First-principles data

Ra6Ru3O12Cl2 [P-3m1]
functional: r²SCAN
E_above_hull: 7 meV per atom
cohesive energy per atom: 5.04 eV/atom
volumetric mass density: 6.76 g/cm^3
energy of formation including the spin-orbit interaction: -2.244 eV/atom

La₃YN₄ (lanthanum yttrium nitride) [P2/c, No. 13]
functional: r²SCAN
E_above_hull: 44 meV per atom
cohesive energy per atom: 5.98 eV/atom
volumetric mass density: 6.61 g/cm^3